- a single Cu adatom on Ir(100): r2SCAN+rVV10 shortest interatomic distance to Ir at the equilibrium adsorption site (lowest in energy) 2.53 Å, height above the topmost atom of the clean surface at the most stable adsorption site 1.64 Å, atoms-in-molecules (AIM) charge at the lowest-energy site 0.27 e, abs(μ_spin) on the adatom (Hirshfeld, lowest site) 0.00 μB